Simulation summary

1. Ga₂GeO₅ (Pnnm): DD-PBE0 calculated widest gap near the Fermi level 5.801 eV, calculated gap between filled and empty levels 5.801 eV
2. (001)-oriented NbZrO₄ surface (C2/m), 6.4 Å film: DFT (r2SCAN) (remark: doubtful: a missing or small moment may come from starting with too little spin, or none) surface energy 1.02 J/m²
3. (112̄0)-oriented ScLuLa₂O₆ surface (P6̄m2), 3.8 Å film: hybrid DFT (HSE06) calculated band gap 4.38 eV
4. ordered Ta₀.₇₅Nb₀.₂₅Cr₂ (P4̄m2): DFT (PBEsol) volume 13.4 Å³ per atom
5. BiSn₃Au₃ (R3̄): hybrid DFT (HSE06) (remark: doubtful: it includes the strain energy of another functional's geometry) energy of formation 0.00 eV per atom
6. HfSrO₃ (Cmcm), point defect Ce_{Sr} (4-fold site), 1 in 8: DFT (PBEsol) calculated widest gap near the Fermi level 3.925 eV, calculated gap between filled and empty levels 0.000 eV [observed: undoped HfSrO3 (cubic perovskite, Pm-3m): band gap = 6.1 eV]
7. Ni₆PdCo₃ (P2₁/m): DFT (PBEsol) longitudinal speed of sound in a polycrystal 6.178 km/s, transverse speed of sound in a polycrystal 3.307 km/s, elastic Debye temperature 496.6 K
8. Pt₅Mo (Cmmm): MACE-MPA-0 (machine-learned potential) energy of formation -0.22 eV per atom